Computed values

compound; system; method; remark; electron affinity (EA) [eV]
InTe (indium monotelluride); two-dimensional structure; PBE; -; 3.78
WSeTe; two-dimensional structure, uniaxial strain ε_xx = +0.5%, x ∥ shortest lattice vector; PBE; -; 3.38
ZrSSe; two-dimensional structure; HSE06; doubtful; 4.96
NiClI; sheet, -1% biaxial strain in its plane; vdW-DF2; doubtful; 6.14
InS; sheet, -1.6% uniaxial strain in its plane, at right angles to a shortest lattice vector; r2SCAN+D4; -; 4.43
Ge3Si3P4As2; sheet; HSE06@PBE; doubtful; 3.57
ordered InSe0.5S0.5; two-dimensional structure; HSE06; doubtful; 4.13
ordered SnS1.5Se0.5; two-dimensional structure; MS2; doubtful; 4.94
BiAsTa2O4S4; sheet; WC; doubtful; 4.07
MoSe2 (molybdenum diselenide); two-dimensional structure, uniaxial strain of +2% in the sheet plane, transverse to the shortest primitive vector, no Poisson relaxation; PBE; -; 4.04
Bi2Te3 (bismuth telluride); two-dimensional structure; r2SCAN; -; 4.43
ordered Sb2Se2.5S0.5; two-dimensional structure, uniaxially strained in-plane by -0.8%, normal to a shortest lattice vector; PBEsol; -; 4.74
GeBiInSe4; sheet; HSEsol; doubtful; 5.51
GeS (germanium monosulfide); two-dimensional structure, -0.75% in-plane biaxial strain; RPBE; -; 3.21
ordered PbS0.5Se0.5; two-dimensional structure; PBE0@PBE; doubtful; 2.58
PbBi2Se4; two-dimensional structure, uniaxially strained in-plane by +2%, normal to a shortest lattice vector; PBEsol; -; 5.20